{"formula": "AgPd2SrBa", "sg": "No. 5", "xc": "vdW-DF-cx", "remark": "doubtful: it includes the strain energy of another functional's geometry", "mixing enthalpy with respect to Immm Sr2Pd2Ag and Immm Ba2Pd2Ag [meV per atom]": 4.358}